DFT results

Calculations on RhSbO4 in P21/c with SevenNet-l3i5 (machine-learned potential) yield a volume of 12 Å³ per atom.